DFT results

compound & functional & remark & harmonic free energy of adsorption at 10 Pa (200 °C) [eV] & harmonic free energy of adsorption at 10 Pa (300 °C) [eV] & harmonic free energy of adsorption at 10 Pa (400 °C) [eV] \\
\hline
cyclo[CHCHCHCHCHCHCHCH]/η2-CuAl(001), Al/Cu termination, axes b < c < a & optB88-vdW//rev-vdW-DF2 & the same calculation in rev-vdW-DF2 missed its lab check on binding energies & -1.19 & -0.91 & -0.64 \\
cyclo[C(CHCH3)CHCHCHCH] adsorbed on Ni/Si-terminated NiSi(010) (axes b < a < c) & r2SCAN+rVV10//rev-vdW-DF2 & the same calculation in rev-vdW-DF2 missed its lab check on binding energies & -2.14 & -1.82 & -1.50 \\